Calculated properties

A germanium atom occupying a lanthanum lattice site next to an yttrium atom occupying a lanthanum lattice site in hexagonal La2O3 (space group No. 164) (charge 0, spin 1/2, about Cs symmetry, nucleus: La with 7 O at 2.38 to 2.72 Å, 3.91 Å from the atom with the most spin, mean of 2 alike) was studied in r2SCAN on HSE06 geometries (remark: this charge is never the stable one; the isotropic part lacks core polarization), where its isotropic part of the ¹³⁹La hyperfine tensor equals 7.41 MHz and its anisotropic ¹³⁹La hyperfine coupling constant b (A∥ = a + 2b) equals 1.23 MHz.

A lanthanum atom occupying a zirconium lattice site next to an oxygen-site vacancy in HfZrO4 (space group No. 7) (polar orthorhombic phase, Hf and Zr in alternate (001) planes, charge 0, spin 1/2, on the O site with 1 Hf and 2 Zr at a mean 2.11 Å, about C1 symmetry, nucleus: La with 7 O at 2.30 to 2.81 Å, part of the defect, 3.71 Å from the atom with the most spin) was studied in DD-PBE0 on HSE06 geometries (remark: the isotropic part lacks core polarization), where its isotropic part of the ¹³⁹La hyperfine tensor equals 373 MHz and its anisotropic ¹³⁹La hyperfine coupling constant b (A∥ = a + 2b) equals 43.2 MHz.